HfCu2Zn [Fm-3m] by r2SCAN meta-GGA → calculated band gap 0.00 eV
Cs2MgF4 [I4/mmm] by HSE06 hybrid DFT → calculated band gap 8.62 eV
Ag2InGaO4 [P-3m1] by evGW0 → calculated band gap 2.07 eV
Zn2Si2As3P [C2] by an optimally tuned hybrid with spin-orbit coupling → calculated band gap 1.82 eV
KMgSb [P63/mmc] by HSE06 hybrid DFT → calculated band gap 1.71 eV
Li2CoSnO4 [P2/m] by HSE06 hybrid DFT → calculated band gap 3.50 eV
GaGeSe3 [P-31m] by HSE06 hybrid DFT → calculated band gap 1.30 eV
RbSbSe2 [C2/c] by r2SCANh → calculated band gap 2.18 eV